{"formula": "karrooite (MgTi2O5)", "sg": "Cmcm", "case": "+1.8% shear strain between [010] and [100]", "xc": "GFN1-xTB (tight binding)", "remark": "doubtful", "effective mass of electrons [mₑ]": 2.26}
{"formula": "C5FeS5", "sg": "No. 15", "case": "at 2 GPa", "xc": "rev-vdW-DF2", "remark": "doubtful", "effective mass of electrons [mₑ]": 4.08}
{"formula": "cubic spinel zinc gallium oxide", "case": "-0.8% uniaxial strain along [001]", "xc": "GLLB-SC", "effective mass of electrons [mₑ]": 0.29}
{"formula": "Pb2SSe", "sg": "No. 99", "xc": "LDA", "remark": "doubtful: the gap is so narrow that the bands may be inverted", "effective mass of electrons [mₑ]": 0.19}
{"formula": "zinc-blende gallium(III) nitride", "sg": "No. 216", "case": "+1.6% uniaxial strain along [110], other dimensions held", "xc": "HSE06", "effective mass of electrons [mₑ]": 0.19, "experiment": "unstrained GaN (zincblende, F-43m): electron mass 0.15 m_e (band edge)"}
{"formula": "NaSbV4O12", "sg": "No. 2", "case": "+3% biaxial strain in the (001) plane, other dimensions held", "xc": "PBEsol", "effective mass of electrons [mₑ]": 3.04}
{"formula": "Föppl-structure dilithium peroxide", "case": "-0.75% uniaxial strain along [1-100]", "xc": "GLLB-SC", "effective mass of electrons [mₑ]": 0.99}
{"formula": "rhombohedral copper scandium oxide", "xc": "r2SCAN", "effective mass of electrons [mₑ]": 0.69}
{"formula": "Zn2CdSnO4", "sg": "Imm2", "xc": "r2SCAN", "remark": "doubtful", "effective mass of electrons [mₑ]": 0.67}
{"formula": "C8H6N2S6", "sg": "No. 14", "xc": "TASK", "effective mass of electrons [mₑ]": 0.81}
{"formula": "Rb2SBr4", "sg": "I4/mmm", "xc": "PBEsol", "effective mass of electrons [mₑ]": 0.64}
{"formula": "RaAgSF", "sg": "P4/nmm", "case": "+3% uniaxial strain along [001]", "xc": "TASK", "effective mass of electrons [mₑ]": 0.43}
{"formula": "Mg2CuAlSe4", "sg": "No. 121", "xc": "vdW-DF", "effective mass of electrons [mₑ]": 0.17}
{"formula": "palmierite-type strontium orthovanadate", "xc": "r2SCAN-L", "effective mass of electrons [mₑ]": 2.20}
{"formula": "LiCuZnHfS4", "sg": "No. 16", "case": "+1% uniaxial strain along [010]", "xc": "r2SCAN", "effective mass of electrons [mₑ]": 0.53}
{"formula": "LiLu2NbO6", "sg": "No. 14", "case": "on the lattice of LiLa2NbO6", "xc": "r2SCAN+D3(BJ)", "remark": "doubtful", "effective mass of electrons [mₑ]": 1.73}
{"formula": "NaSbO3", "sg": "Cmcm", "case": "+2% uniaxial strain along [010]", "xc": "LAK", "effective mass of electrons [mₑ]": 0.42}
{"formula": "BeAu2SiTeSe3", "sg": "No. 1", "xc": "BEEF-vdW", "effective mass of electrons [mₑ]": 0.15}
{"formula": "CH4N2S", "sg": "Pmc21", "xc": "rVV10", "effective mass of electrons [mₑ]": 2.22}
{"formula": "C14H10P4", "sg": "No. 2", "xc": "r2SCAN+D3(BJ)", "effective mass of electrons [mₑ]": 1.08}
{"formula": "Sn3Br4I2", "sg": "No. 164", "case": "-1% biaxial strain in the (0001) plane", "xc": "rev-vdW-DF2", "effective mass of electrons [mₑ]": 0.47}
{"formula": "SiSSe", "sg": "No. 46", "xc": "r2SCAN+rVV10", "effective mass of electrons [mₑ]": 0.88}
{"formula": "strontium tin oxide", "sg": "No. 74", "xc": "r2SCAN", "effective mass of electrons [mₑ]": 0.33}
{"formula": "Ca2SnSiP4", "sg": "No. 82", "case": "on the lattice of Cd2SnSiP4", "xc": "SOGGA11", "effective mass of electrons [mₑ]": 0.70}
{"formula": "Sc3O4Br", "sg": "No. 123", "xc": "PBEsol", "effective mass of electrons [mₑ]": 1.02}
{"formula": "Rb3VSeTe3", "sg": "No. 160", "xc": "HSE06", "effective mass of electrons [mₑ]": 1.22}
{"formula": "C10H9N3", "sg": "No. 2", "case": "at 0.5 GPa", "xc": "r2SCAN+D3(BJ)", "remark": "doubtful", "effective mass of electrons [mₑ]": 8.43}
{"formula": "ZrSn4S7Se3", "sg": "No. 156", "xc": "r2SCAN+rVV10", "effective mass of electrons [mₑ]": 0.54}
{"formula": "Cd3HgSe4", "sg": "No. 160", "xc": "r2SCAN", "effective mass of electrons [mₑ]": 0.05}
{"formula": "Be2Zn3S5", "sg": "No. 160", "case": "at 10 GPa", "xc": "HSE06", "effective mass of electrons [mₑ]": 0.39}
{"formula": "Mg2CdI6", "sg": "No. 12", "xc": "LDA", "effective mass of electrons [mₑ]": 0.51}
{"formula": "Na2SnCl6", "sg": "Fm-3m", "xc": "PBEsol", "effective mass of electrons [mₑ]": 0.40}